ωB97M-V//ωB97X-D3(BJ) predicts that dissociative ionization of gaseous GaF2Cl into GaF2 + Cl⁺ + 2 e⁻ by electron impact (remark: not checked against measurements) has a thermochemical threshold at 0 K of 17.08 eV.

r2SCAN-D4//ωB97X-D3(BJ) gives the gas-phase dissociative ionization e⁻ + Mo(EtCp)(CO)2 → Mo(EtCp)(CO) + CO⁺ + 2 e⁻ (remark: not checked against measurements) a thermochemical threshold at 0 K of 16.21 eV.